monoclinic HfO2 [P21/c], Y on Hf's site next to Zr on Hf's site, charge 0, spin 1/2, about C1 symmetry, nucleus: O with 2 Hf at 2.14 to 2.16 Å and 1 Y at 2.37 Å, with the most spin by HSE → site-projected net spin of p character (PAW sphere) 0.637 electrons
α-Al2O3, Rh_Al center, charge -2, spin 1, about C3 symmetry, nucleus: O with 3 Al at 1.76 to 1.88 Å and 1 Rh at 2.13 Å, 2.13 Å from the atom with the most spin, mean of 3 alike by HSE → site-projected net spin of p character (PAW sphere) 0.037 electrons
monoclinic ZrO2 [P2_1/c, #14], Va_O-La_Zr pair, charge +2, spin 1/2, on the O site with 3 Zr at a mean 2.09 Å, about C1 symmetry, nucleus: O with 3 Zr at 2.15 to 2.62 Å and 1 O at 2.43 Å, with the most spin by HSE → site-projected net spin of p character (PAW sphere) 0.629 electrons